DFT results

With optB86b-vdW, we obtain for Ba2YZrO6 (space group C2/m) (+2.4% biaxial strain in the (001) plane) a calculated band-gap energy of 0.00 eV.
Calculations on Cu2TlBSe4 (space group I-4) with SevenNet-0 (machine-learned potential) yield a B_0 of 59 GPa.